First-principles data

[vdW-DF-cx] Sc5Al2P7 (space group C2/m), -1% biaxial strain in the (010) plane: theoretical bandgap = 0.00 eV